{"compound": "otherwise H-terminated Si(110)", "system": "band of the bend of SiH bonded to three Si (6 modes per cell) at the reacting site before the step SiH2Cl* → SiH* + HCl(g) (at two bonded surface atoms (Si-SiH2Cl and Si-H)), A_cell = 1.3 nm²", "method": "r2SCAN+rVV10", "ν̃_harm of the band's lowest-wavenumber component [cm⁻¹]": 609, "position of the band's highest-lying mode in the harmonic approximation [cm⁻¹]": 646}
{"compound": "α-cristobalite SiO2(101) slab bearing 4.9 single silanols (≡Si-OH) per square nanometer of surface", "system": "band of the antisymmetric deformation of CH3 bonded to O (6 modes per cell) at the reacting site after the step O-H* + Hf(OMe)4 → O-Hf(OMe)3* + MeOH, A_cell = 1.6 nm²", "method": "r2SCAN+rVV10", "remark": "such values missed their lab check in r2SCAN+rVV10; the product may have lower forms", "ν̃_harm of the band's lowest-wavenumber component [cm⁻¹]": 1483, "position of the band's highest-lying mode in the harmonic approximation [cm⁻¹]": 1491}